DFT results

ReMoO6 (P4mm) was studied in GGA-PBE (remark: doubtful: it includes the strain energy of another functional's geometry), where its ΔE vs. P4212 order equals -8.062 meV/atom.